Computed values

Q: What does SevenNet-l3i5 (machine-learned potential) give for SiGeSe4O12 in P-1, no. 2?
A: The VRH shear modulus G is 25.13 GPa, the E_Hill is 62.40 GPa, the maximum phonon frequency at Γ (simulation cell) is 806.7 1/cm, the Voigt-Reuss-Hill Poisson ratio ν_VRH is 0.241, the v_L (polycrystal) is 4.340 km/s and the transverse acoustic velocity v_T in polycrystalline form is 2.534 km/s.

Task: estimate the SG4 result for Zr3Sc3Ru2Pt4 in I4/mmm, no. 139.
Answer: E_f -0.91 eV atom⁻¹